Computed values

Compound; System; Functional; Remark; Average energy above the valence band maximum of the Sc d level in the conduction band [eV]; Bottom of the Sc d level in the conduction band, measured from the valence band maximum [eV]; High-energy edge of the scandium d level in the conduction band, measured from the top of the valence band [eV]; Filling factor of the Sc d level inside the conduction band (CB) [%]; Sc weight (Sc d level in CB) [%]
scandium-doped InSb (F-43m) with a dopant concentration of 4.5×10²⁰ atoms/cm³ (3.12% of the indium replaced); regular array of uncharged dopant atoms, r2SCAN+rVV10-optimized cell of the undoped host, spin-orbit effects omitted; TASK on r2SCAN geometries; not checked against measurements; 1.85; 1.61; 2.28; 0.0; 47